Computed values

When interstitial H in amorphous In-Ga oxide (In:Ga = 1:1) (180-atom sample no. 2) is calculated with r²SCAN + transition-state theory (remark: a learned potential made the glass; the activation energy is too high, to judge by measurements), the E_a(D) of the defect (q = +1, 100–400 °C) is 1.21 eV and the lg(D_0 / cm² s⁻¹), charge state +1, Arrhenius fit over 100–400 °C is -1.8.
When the reaction MoF6 → MoF5* + F* at a full inhibitor layer of trimethoxy(propyl)silane (bound by Si(nPr)(OMe)3 + H* → SiC5H13O2* + CH4O; 2.8 per nm²) on a-SiO2 (4.1 OH/nm²) (1.45 nm² surface unit cell) is calculated with optB88-vdW//r²SCAN+rVV10 (remark: not checked against measurements; an inhibitor lifts off the surface, over an unknown barrier; an unconfirmed saddle; includes a rearrangement of the surface; one patch of a glass that a learned potential made; the slab has a lower form), the TS energy relative to separated reactants is 1.22 eV and the reaction barrier from the adsorbed state is 1.60 eV.
When CH3NH2* → CH3* + NH2* on N/Ti-terminated TiN(100) is calculated with harmonic transition-state theory on RPBE//rev-vdW-DF2, the log10 k_fwd (s⁻¹) at 200 °C is -7.0, the log10 k_fwd (s⁻¹) at 300 °C is -3.4, the log10 k_fwd (s⁻¹) at 400 °C is -0.8, the log10 of the backward rate constant in site⁻¹ s⁻¹ at 300 °C and unit coverages is -5.4 and the log10 of the reactive sticking coefficient at 300 °C is -17.5.
We ran DFT-LDA on Ba-substituted Ruddlesden-Popper Sr3Ti2O7 (4 Ba on Sr sites per 2 f.u.) (lowest arrangement found, stress-free, space group I4/mmm, the ideal Ruddlesden-Popper cell's axes a ≤ b) (remark: the same calculation in PBEsol on the r2SCAN+rVV10 structure missed its lab check) and found that its electronic dielectric constant along a is 5.71, its ε_∞ (E ∥ b) is 5.71 and its cc component of the high-frequency dielectric tensor ε_∞ is 5.45.
We ran GGA-PBEsol on the band of the antisymmetric deformation of SiH3 bonded to Ge (2 modes per cell) at the reacting site before the step SiH3* → SiH* + H2(g) (at two bonded surface atoms (Ge-SiH3 and Ge-H)) on otherwise H-covered Si(110) (1.3 nm² cell) and found that its intensity-weighted ⟨ν̃_harm⟩ is 884 1/cm.
We ran r²SCAN on a Zn atom (bonded to 4 O; 3.85 Å from the defect) at an O vacancy (charge +2; the missing O was bonded to 2 In and 1 Ga; nearest metals In at 2.1 Å, In at 2.5 Å, Ga at 2.6 Å, Ga at 3.2 Å and Zn at 3.6 Å) in amorphous InGaZnO4 of low density (5.53 g/cm³) (remark: not checked against measurements; a learned potential made the glass; includes a lasting rearrangement of the glass; without the cell's charged background, about 0.2 eV higher per unit of positive charge; with the core hole its sign may differ) and found that its initial-state Zn 1s core-level shift (CLS) from the mean Zn binding energy in the defect-free film is 0.01 eV and its ΔE_B(Zn 1s, initial state) with respect to the same site in the defect-free cell is -0.16 eV.
We ran transition-state theory with Eckart tunneling on PW6B95-D3(BJ)//ωB97X-D3(BJ) on the gas-phase formation of Y(SiH3)Cl2 and SiH3Cl from YCl3 and Si2H6 by silylation (remark: not checked against measurements) and found that its base-10 logarithm of the limiting high-pressure rate constant k_∞ in cm³ molecule⁻¹ s⁻¹ at 100 °C is -27.9, its base-10 logarithm of the limiting high-pressure rate constant k_∞ in cm³ molecule⁻¹ s⁻¹ at 200 °C is -24.4, its base-10 logarithm of the limiting high-pressure rate constant k_∞ in cm³ molecule⁻¹ s⁻¹ at 300 °C is -22.5 and its base-10 logarithm of the limiting high-pressure rate constant k_∞ in cm³ molecule⁻¹ s⁻¹ at 400 °C is -21.2.
We ran rev-vdW-DF2 on SiI4 on the bare rhodium (111) surface (coverage 1.01 per nm², reacted: split into SiI (on Rh) and 3 × I (on Rh), 3 I-Si bonds opened) (remark: the same calculation in r2SCAN+rVV10 missed its lab check) and found that its ΔE_ads, reactive, from the gas phase (exothermic < 0) is -6.94 eV.
We ran rev-vdW-DF2//r²SCAN+rVV10 on the reaction Al (adatom) + Ga (top layer) → Al (top layer) + Ga (adatom) (an adatom's exchange into the top layer) on clean (110)-oriented GaAs surface (surface cell area 1.35 nm²) (remark: not checked against measurements) and found that its activation energy is 0.78 eV and its E_a,rev (from an intermediate) is 1.37 eV.
When interstitial chlorine in amorphous indium gallium zinc oxide (In:Ga:Zn = 4:2:3) (at a site where it rests at charge -1 as a chloride ion, with Cl bonded to Zn at 2.61 Å, In at 2.61 Å, In at 2.87 Å, In at 2.90 Å, Fermi level at the conduction band minimum, against ½Cl2) is calculated with HSE06 (relaxed in HSE06) (remark: a learned potential made the glass; not checked against measurements; one site in one model), the formation energy in charge state -1 is -0.47 eV.
We ran transition-state theory on optB88-vdW//r²SCAN+rVV10 on the reaction HfCl4 → HfCl3* + Cl* at a full inhibitor layer of trimethoxy(propyl)silane (bound by Si(nPr)(OMe)3 → SiC5H13O2* + CH3O*; 1.3 per nm²) on bare TiSi2(001) in the C54 phase (lateral cell area 1.57 nm², under 10 Pa of gas) (remark: not checked against measurements; from a constrained structure, not a true saddle; the inhibitors move aside, over an unknown barrier; the slab has a lower form; with estimated vibrations) and found that its log10 of the net rate per site in s⁻¹ at 150 °C, ignoring competing reactions is 4.2, its log10 of the net rate per site in s⁻¹ at 250 °C, ignoring competing reactions is 4.1 and its log10 of the net rate per site in s⁻¹ at 350 °C, ignoring competing reactions is 4.1.
We ran HSE on Cl at an interstitial site (Cl_i) in ScAl7N8 (space group Cm, #8) (ordered phase of the alloy) (remark: a lower state may be missing; not converged with the cell's size; this method missed its lab check on levels) and found that its free-to-bound emission linewidth at 300 K (hole capture in charge state -1) is 0.67 eV.